MoW₂Sn₆ (space group C222, No. 21)
functional: r2SCAN
average distance from W to its 10 nearest neighbors: 2.963 angstrom